| compound | symmetry | functional | result |
|---|---|---|---|
| orthorhombic BaLa₄Sb₅ | Immm, #71 | r²SCAN+rVV10 | closest La–Sb contact distance 3.21 Å; closest Ba–Sb contact distance 3.31 Å |
| Mg3MoN4 | Pmn21 | r2SCAN | 4d-projected electron count per Mo site in the occupied bands 3.8; barycentre of the filled part of the Mo 4d band referenced to the valence band edge Ev -3.35 eV; 2p-projected electron count per N site in the occupied bands 4.5; barycentre of the filled part of the N 2p band referenced to the valence band edge Ev -1.78 eV |
| Cs2Pt | P63/mmc | r2SCAN | average volume per atom 38.0 Å^3/atom |
| orthorhombic Ti₅Zn₆Zr | Immm, #71 | r2SCAN | worst-axis ρ0λ 87.8 ×10⁻¹⁶ Ω m² |